The (100) surface of PuMn2Si2 [I4/mmm] (3.8 Å film) was studied in DFT-LDA, where its net spin moment equals 0.28 μB per atom.
Within DFT-LDA, B replacing S (B_{S}) in LaCu2Bi2S2O4 [C2/m] (1 out of 8) is found to have an average DOS within approximately ±0.4 eV of the Fermi level of 0.221 states/eV per atom.
Within r2SCAN meta-GGA, Au substituting for Cu (site 2 of 2) in Cu3Al [Pmmn] (1 in 24) is found to have a substitutional energy of -0.02 eV.
Al2B3P4As [R3m] was studied in HISS, where its computed E_gap equals 1.47 eV.
Sb replacing Te (Sb_{Te}) in tellurium tetraiodide [P-1] (1 out of 6) was studied in rVV10, where its unit-cell parameter a equals 7.103 angstrom, its lattice parameter b equals 7.220 angstrom, its c-axis length equals 8.473 angstrom, its average of the 6 shortest interatomic distances from the doping site equals 3.061 angstrom and its relative change in volume per atom equals -0.755 %.
The (10-10) surface of ZrTi5 [P-62m] (4.4 Å film) was studied in BEEF-vdW (remark: doubtful: it includes the strain energy of another functional's geometry), where its surface energy per unit area equals 2.02 J m⁻².
Within HSE06 hybrid DFT, the (110) face of HfPdAgIn [F-43m] (film thickness 9.3 Å) is found to have a computed E_gap of 0.00 eV.
A neutral Al-on-Ge antisite (Al_{Ge}) in YRhAl4Ge2 [R-3m] (32-atom cell, μi = μi(pure element)) was studied in HSE06 hybrid DFT (remark: doubtful: it includes the strain energy of another functional's geometry), where its ΔEf equals 1.46 eV.
The (110) face of V5Cr4 [I4/mmm] (film thickness 6.1 Å) was studied in HSEsol, where its computed E_gap equals 0.00 eV.
Within PET-MAD-S 1.6 (machine-learned potential), SrAgCu2Sb2 [P-3m1] is found to have a bulk modulus K of 61 GPa.
Er replacing Sc (Er_{Sc}) in Sc2NbPt9 [P4/mmm] (1 out of 4) was studied in DFT (PBEsol), where its unit-cell parameter a equals 3.970 angstrom, its c-axis length equals 11.91 angstrom, its average of the 12 shortest interatomic distances from the doping site equals 2.847 angstrom and its relative change in volume per atom equals 1.259 %.
Within r2SCAN meta-GGA, Co replacing Pd (Co_{Pd}) (12-fold site) in Pd5HgAs [P4/mmm] (1 out of 20) (remark: doubtful) is found to have an average DOS within approximately ±0.4 eV of the Fermi level of 0.364 states/eV per atom and a degree of spin polarisation around EF of -6.61 %.
Within r2SCAN meta-GGA, the (10-10) face of ZrPdSi [P-62m] (film thickness 5.7 Å) is found to have a mean nearest-neighbour distance of 2.595 angstrom, a film thickness (nucleus to nucleus) of 4.521 angstrom and a closest atom–atom distance of 2.525 angstrom.
Within mBEEF, a neutral H interstitial in Zr6RhSb2 [P31m] (27-atom cell, from the pure elements) (remark: doubtful: it includes the strain energy of another functional's geometry) is found to have a ΔEf of -0.49 eV.
Within r²SCAN+SOC, the (101) surface of Y3CuZn2 [P4/mmm] (13.2 Å film) is found to have an average DOS within approximately ±0.2 eV of the Fermi level of 0.814 states/eV per atom.
Within WC, Sc2ZrPd [P4/mmm] is found to have an average DOS within approximately ±0.2 eV of the Fermi level of 1.141 states/eV per atom and an average band velocity magnitude at EF of 2.945 10⁵ m/s.